Simulation summary

formula	space group	theory	result
lanthanum nickel iridium arsenide (La2Ni3IrAs4)	P-4m2	r2SCAN	avg. Bader vol. (La) 20.2 Å3; avg. Bader vol. (Ni) 13.1 Å3; avg. Bader vol. (Ir) 20.8 Å3; avg. Bader vol. (As) 18.6 Å3
Ca3LaAu2	Pmc21	r2SCAN	avg. Bader vol. (Ca) 17.4 Å3; avg. Bader vol. (La) 32.8 Å3; avg. Bader vol. (Au) 48.2 Å3
strontium titanium vanadium oxide (Sr4Ti3VO12)	I4/mmm	r²SCAN+U	avg. Bader vol. (Sr) 15.4 Å3; avg. Bader vol. (Ti) 6.6 Å3; avg. Bader vol. (V) 6.7 Å3; avg. Bader vol. (O) 12.4 Å3
intermetallic Ag4Au7Al	P-3m1	r2SCAN	avg. Bader vol. (Ag) 16.3 Å3; avg. Bader vol. (Au) 19.3 Å3; avg. Bader vol. (Al) 7.0 Å3
scandium gallium telluride (Sc10Ga3Te3)	P-62m	r2SCAN	avg. Bader vol. (Sc) 14.3 Å3; avg. Bader vol. (Ga) 32.9 Å3; avg. Bader vol. (Te) 35.0 Å3
lanthanum copper oxide (La2Cu2O5)	P42/m	r²SCAN+U	avg. Bader vol. (La) 17.6 Å3; avg. Bader vol. (Cu) 11.4 Å3; avg. Bader vol. (O) 12.9 Å3
barium nickel platinum germanide (BaNiPtGe2)	I-4m2	r2SCAN	avg. Bader vol. (Ba) 26.3 Å3; avg. Bader vol. (Ni) 15.3 Å3; avg. Bader vol. (Pt) 23.6 Å3; avg. Bader vol. (Ge) 21.1 Å3
Au2PuBr6	C2/c	r²SCAN+rVV10	avg. Bader vol. (Au) 27.0 Å3; avg. Bader vol. (Pu) 19.7 Å3; avg. Bader vol. (Br) 34.9 Å3
strontium palladium silicide (SrPd3Si2)	Imma	r2SCAN	avg. Bader vol. (Sr) 17.9 Å3; avg. Bader vol. (Pd) 19.7 Å3; avg. Bader vol. (Si) 14.0 Å3
V2OF5	P1	r²SCAN+U	avg. Bader vol. (V) 7.3 Å3; avg. Bader vol. (O) 14.9 Å3; avg. Bader vol. (F) 14.0 Å3
Y2Nb4Ga3C3	C2/c	r2SCAN	avg. Bader vol. (Y) 15.1 Å3; avg. Bader vol. (Nb) 14.2 Å3; avg. Bader vol. (Ga) 21.7 Å3; avg. Bader vol. (C) 12.8 Å3
niobium vanadium oxide (Nb2VO6)	P42/mnm	r²SCAN+U	avg. Bader vol. (Nb) 9.1 Å3; avg. Bader vol. (V) 9.3 Å3; avg. Bader vol. (O) 12.8 Å3